Computed values

monoclinic Fe5Co2Ni5 (No. 12) (under +1.12% shear between [010] and [001]) was studied in MACE-MPA-0 (machine-learned potential), where its strain energy per atom equals 0.534 meV per atom and its tangential stress equals 1.336 GPa.